Calculated properties

Formula, System, Method, Remark, Aluminum-27 A-tensor principal value closest to zero [MHz], Intermediate-magnitude principal component of A(²⁷Al) [MHz], Aluminum-27 A-tensor principal value with the largest magnitude [MHz]
wurtzite AlN, "vacancy–Sc defect pair (V(Al)–Sc(Al)), charge -1, spin 1, about Cs symmetry, nucleus: Al with 4 N at 1.87 to 1.90 Å, 1.87 Å from the atom with the most spin, mean of 2 alike", HSE06, the isotropic part lacks core polarization, -13.0, -14.7, -14.8